First-principles data

[DD-PBE0] interstitial H in non-crystalline In-Ge oxide of metal ratio In:Ge = 5:1, E_F at CBM, ½H₂ as reference state, 155-atom structure no. 2 (remark: a learned potential made the glass; the activation energy is too high, to judge by measurements on In-Ga-Zn oxides; corrected for the glass's own relaxation): combined formation (lowest) and long-range migration energy, E_f + E_b, in the +1 charge state = -0.09 eV
[HSE06] interstitial H in amorphous In-W oxide (In:W = 5:1), mean over samples, Fermi level at the conduction band minimum, against ½H2 (remark: a learned potential made the glass; the activation energy is too high, to judge by measurements on In-Ga-Zn oxides): combined formation (lowest) and long-range migration energy, E_f + E_b, in the +1 charge state = 0.46 eV